Computed values

MACE-MPA-0 (machine-learned potential) predicts that the (100) surface of ordered In0.5Al0.5Se [I4/mcm] (8.1 Å film) has a surface energy of 0.07 J/m².

DFT (PBEsol) gives the (110) surface of Cr3GaC [Cmcm] (5.4 Å film) (remark: doubtful) a density of states within about 0.2 eV of the Fermi level of 0.790 states/eV per atom and a spin polarisation near the Fermi level of 13.67 %.

DFT (PBEsol) gives a neutral vacant Ba site (VBa) (site 2 of 2) in barium scandium niobium oxide Ba3ScNb2O9 [P-3m1] (45-atom cell, from the pure elements) a formation energy of 3.19 eV.

r²SCAN+rVV10 predicts that the (0001) surface of CoNi2Al4 intermetallic [R-3m] (12.9 Å film) has a surface energy of 1.94 J/m².

DFT (PBEsol) gives Zn6S5Te [C2] (remark: without LO-TO splitting) a highest zone-center phonon of 326 cm⁻¹.

HSE06 hybrid DFT predicts that a neutral Sc vacancy in Sc2Ag3 [I4/mmm] (25-atom cell, Sc-rich) (remark: doubtful: it includes the strain energy of another functional's geometry) has a formation energy of 2.22 eV.

r²SCAN+rVV10 predicts that a neutral Sn-on-Mg antisite defect (SnMg) (10-fold site) in Sr2Mg6Sn3 intermetallic [P31m] (33-atom cell) has a density of states within about 0.4 eV of the Fermi level of 0.271 states/eV per atom.

DFT (PBEsol) gives the (001) surface of cubic V4GaS8 (4.8 Å film) an ionization energy of 5.23 eV.

DFT (PBEsol) gives weberite-type Ag2Te2O7 a density of states within about 0.4 eV of the Fermi level of 0.324 states/eV per atom.

DFT (PBEsol) predicts that a neutral vacant O site (VO) (next to 2 Nb) in sodium barium niobium oxide NaBa3Nb2O9 [P-3m1] (30-atom cell, from the pure elements) has a formation energy of -0.24 eV.

HSE06 hybrid DFT predicts that the (10-10) surface of CaPtGe [P-62m] (18.2 Å film) has a density of states within about 0.2 eV of the Fermi level of 0.317 states/eV per atom.

r2SCAN meta-GGA gives the (001) surface of Pt4Ag intermetallic [C2/m] (17.9 Å film) a surface energy of 2.08 J/m².

r2SCAN meta-GGA gives Sc2Ag2Cr3WO16 [P-4m2] an electron effective mass of 1.77 electron masses.

OFR2 gives Rb4PtAs2 [R-3m] a density of states within about 0.4 eV of the Fermi level of 0.694 states/eV per atom.

vdW-DF-C09 gives the thallium indium chloride TlInCl6 [C2] a volume of 26.4 Å³ per atom.

r2SCAN meta-GGA gives the (100) surface of Ca6Mg5Al intermetallic [Immm] (8.2 Å film) a calculated band gap of 0.00 eV.

MS-PBEl predicts that Ir2Co5 intermetallic [R-3m] has a density of states within about 0.4 eV of the Fermi level of 0.963 states/eV per atom, a spin polarisation near the Fermi level of -41.01 % and a largest spin moment on one atom of 1.938 μB.

DFT (PBEsol) predicts that ThPbI5Br [Cc] (remark: doubtful) has an electron effective mass of 0.65 electron masses.

HSE06 hybrid DFT gives FrAgSnCl5F [P1] (remark: doubtful) a hole mass (harmonic mean over directions) of 6.108 m_e.

r²SCAN+SOC predicts that the (11-20) surface of hafnium telluride HfTe [P-6m2] (5.5 Å film) (remark: doubtful: it includes the strain energy of another functional's geometry) has a surface energy of 0.91 J/m².

DFT (PBEsol) gives Sc6MnZnN2 [R32] a calculated band gap of 0.00 eV.

WC gives the (001) surface of MoSi2-type OsAl2 (4.1 Å film) (remark: doubtful) a work function of 3.50 eV.

HSE06 hybrid DFT gives a neutral vacant Sr site (VSr) in SrGeN2 [P2_1/c] (32-atom cell, from the pure elements) a formation energy of 6.13 eV.

r²SCAN+rVV10 gives the (11-20) surface of Ni2CuAl2 intermetallic [P3m1] (5.9 Å film) a density of states within about 0.2 eV of the Fermi level of 0.547 states/eV per atom.